Calculated properties

## Hg₆Mg₂S₅Se₃ in P3m1, No. 156, -2.4% biaxial strain in the (11-20) plane
r2SCAN results
computed VBM–CBM gap: 0.00 eV

## Hg4SSe2Te in I-42m
HSE06 results
computed VBM–CBM gap: 0.00 eV

## Pb₃Ru₄Mn in I4/mmm, No. 139, -0.8% biaxial strain in the (001) plane
HISS results
magnetization M: 0.00 μ_B/atom

## Mo₃Se₄Te₂ in P3m1, No. 156
TASK results
computed Eg^dir: 0.670 eV